Computed values

Q: What does DFT (r2SCAN) give for Nd$_5$NiS$_4$ in C2/m, no. 12?
A: The V/N is 24.0 A^3/atom.